Calculated properties

r2SCAN meta-GGA predicts that CrWO4 (C2/m) has a net magnetic moment μ of 0.00 μB per atom.
G0W0@r2SCAN, with the vacuum from r2SCAN gives the (010) face of SrY2O4 (Pnma) a G0W0 ionization potential of 5.87 eV and a depth of the G0W0 quasiparticle conduction band edge below the vacuum level of -0.19 eV.
r2SCAN+rVV10 gives the (011) face of VCr2C2 (Cmcm) a surface energy γ of 2.56 J/m².
r2SCAN+U+rVV10 gives V2O2(OH)3 (Cm) a net magnetic moment μ of 0.00 μB per atom.
r2SCAN+rVV10 predicts that Cs2BeTe2 (Ibam) has an E_f of -1.00 eV per atom.
r2SCAN+rVV10 predicts that InWO4 (P-1) has a Wulff-shape surface energy Σγ_hkl A_hkl/ΣA_hkl of 0.427 J/m², an area fraction of the dominant facet family in the Wulff shape of 49 %, a flatness of the Wulff construction of 2.04, a Wulff shape elongation of 1.05, a Wadell sphericity of the Wulff polyhedron of 0.78 and an E_form (5 nm NP) of -2.040 eV per atom.
the study of adsorption in HSE06 (starting from r2SCAN's structures) gives the (10-10) face of Y2Ni12Si7 (P-6) (remark: on one of two sides that nearly tie) a HSE06 adsorption energy of CO of -1.60 eV and a difference in adsorption energy (H minus CO) at the HSE06 level of 0.73 eV.
r2SCAN meta-GGA predicts that the (101) face of Sr3Ni2O6 (I4/mmm) has a vacuum work function of 4.49 eV.
r2SCAN meta-GGA gives Heusler Pd2TiAl (Fm-3m) a calculated density of 7.98 g/cm3, a decomposition energy (negative if stable) of -28 meV/atom, a cohesive energy of the solid of 4.89 eV per atom and a N(EF) of 0.82 per eV per atom.
NEVPT2 gives Mg2SnSiP4 (I-4) a position of the ⁴A_2(⁴F) → ⁴T_1(⁴F) band of Co²⁺ of 1.016 eV and a ⁴T1(P) crystal-field transition energy of divalent cobalt of 2.43 eV.
r2SCAN meta-GGA predicts that CaNdTe2 (P4/nmm) has a calculated density of 5.68 g/cm3, a decomposition energy (negative if stable) of -2 meV/atom and a N(EF) of 0.22 per eV per atom.
DFT-LDA predicts that ScGe2 (Cmcm) (compare: mixture) has a LDA equilibrium volume of 17.24 Å³/atom and a LDA formation energy of -0.680 eV per atom.
r2SCAN+rVV10 gives HgInGaSe4 (I-4) a calculated density of 6.08 g/cm3, a decomposition energy (negative if stable) of 4 meV/atom and a cohesive energy of the solid of 3.04 eV per atom.
r2SCAN+rVV10 predicts that a neutral K vacancy defect in K2PbTe2 (Cmc21) (K-rich) has a formation energy E_f of 2.14 eV.
r2SCAN meta-GGA gives BaCaFeN2 (C2/m) a G of 25 GPa and a modulus of elasticity of 66 GPa.
r2SCAN meta-GGA predicts that Zn15RuO16 (P1) has a K0 of 143 GPa.
DD-r2SCANH with spin-orbit coupling gives KLu2CuS4 (Cmcm) a calculated Eg of 2.36 eV.
As measured, Ti2GaN (P63/mmc) has a density of 5.75 g/cm³ (hexagonal, calculated from lattice parameters). r2SCAN meta-GGA gives Ti2GaN (P63/mmc) a calculated density of 5.78 g/cm3, a decomposition energy (negative if stable) of -42 meV/atom, a cohesive energy of the solid of 5.57 eV per atom and a N(EF) of 0.41 per eV per atom.
r2SCAN+rVV10 gives Ce4Pd3Bi8 (P-4m2) an atomic volume of 27.4 Å³/atom.
r2SCAN, for its lowest face gives Zr2NiP (P21/m) a γs of 1.69 J/m² and a work function of 3.69 eV.
r2SCAN+rVV10 predicts that La3AlO (Pm-3m) has an E_f of -1.49 eV per atom.
r2SCAN meta-GGA predicts that Mg2NiO3 (C2/m) has an atomic volume of 9.2 Å³/atom.
derived from HSE06, and from the study of doping limits (r2SCAN+rVV10, against HSE06's band edges) predicts that MgHg3S4 (P-43m) has a width of the Fermi-level window between the doping limits of 1.42 eV.
HSE06 hybrid DFT predicts that Y2O2(O2) (C2/m) has a HSE06 Raman shift of the most intense line above 50 cm⁻¹ of 989 1/cm, a HSE06-calculated scattering efficiency S of the strongest Raman band above 50 cm⁻¹ of 170.7 10⁻⁹ per cm and steradian, a sum of HSE06 scattering efficiencies of all Raman peaks above 50 cm⁻¹ excluding longitudinal optical phonons of 432.0 10⁻⁹ per cm and steradian, an area of the most intense Raman band as a percentage of the total spectral area (HSE06) of 40 % and a highest Γ-point phonon frequency without LO–TO splitting (HSE06) of 989 1/cm.